Calculated properties

compound, symmetry, functional, result
Cs2Cu2PuO6, C2/m, r2SCAN+U, DOS at the Fermi level (SOC included) 0.05 per eV per atom
NbVMn4, F-43m, DFT (r2SCAN), mean atomic volume 14 Å^3/atom
Mn6CoRu, Cmmm, DFT (r2SCAN), Drude plasma frequency 2.99 eV; r.m.s. Fermi speed 3.63 ×10⁵ m/s; ρ0λ product 21.7 ×10⁻¹⁶ Ω m²; minimum plasma frequency 2.76 eV; maximum Drude plasma frequency 3.18 eV; resistivity–mean free path product along the best axis 19.4 ×10⁻¹⁶ Ω m²
Ra2AgCl6, P21/c, r2SCAN+rVV10, "Ag 4d orbital occupancy per atom 9.5; silver 4d band centre (filled states only, valence band top at zero) -3.24 eV; Cl 3p orbital occupancy per atom 5.7; chlorine 3p band centre (filled states only, valence band top at zero) -1.90 eV"